DFT results

Calculations on the ligand transfer O* + COCl2 → O-COCl* + Cl*, which hands Cl to a top Zn atom (originally bonded to 3 O) on bare wurtzite ZnO(10-10) (1.34 nm² cell) with RPBE//r2SCAN+rVV10 (remark: not checked against measurements) yield an activation barrier relative to the adsorbed state of 0.18 eV, an ETS relative to the separated reactants of 0.29 eV, an activation energy of the reverse reaction of 2.26 eV and an overall energy barrier (largest energy rise from any state to any later state) of 0.29 eV.

Calculations on the reaction SiH4(g) → SiH3* + H* (dissociative adsorption) at the two atoms of the upper terrace's last dimer (bare Si and bare Si) on 2×1-reconstructed Si(001) with rebonded SB steps, otherwise H-terminated (4.73 nm² surface cell) with r2SCAN+rVV10 (remark: this method missed its lab check on barriers) yield an activation barrier relative to the adsorbed state of 0.21 eV, a TS energy vs. separated reactants of -0.02 eV, an activation energy of the reverse reaction of 2.23 eV and an overall activation energy, largest rise from any state to a later one of 0.21 eV.

Calculations on the etch step (*N)SnF3 + H2O(g) → *NH + SnF3(OH)(g) (H2O breaking the last Sn-N back bond; once the site has reacted with 2 HF; Sn in place of the reacting Si atom; the site also has a dative bond to *NH; the site also has a dative bond to *NH2) on NH₂/NH-terminated β-Si₃N₄(0001) (6.0 NH₂/nm², 6.0 NH/nm²) (1.50 nm² surface cell) with HSE06-D3(BJ)//r2SCAN+rVV10 (remark: r2SCAN+rVV10 missed its lab check on barriers) yield an activation barrier relative to the adsorbed reactants of 1.54 eV, an ETS (relative to separated reactants) of 1.01 eV, a reverse barrier height measured from the adsorbed product state of 1.84 eV and a maximum energy increase from any state to any later state along the reaction path, counting desorption of 2.48 eV.

With HSE06-D3(BJ)//r2SCAN+rVV10, we obtain for the reaction C4H10O3P* + H* → C4H10 + HO3P* at a full inhibitor layer of butylphosphonic acid (bound by BuPO3H2 + OH* → PC4H10O3* + H2O; 3.3 per nm²) on a-HfO₂ (6.7 OH/nm²) (1.19 nm² supercell) (remark: r2SCAN+rVV10 missed its lab check on layers' densities and losses; one patch of a glass that a learned potential made; other bonds change too) an Ea of 3.73 eV, a reaction energy with products adsorbed of 2.65 eV, a reaction energy with products at infinite separation of 3.21 eV and a product desorption energy of 0.56 eV.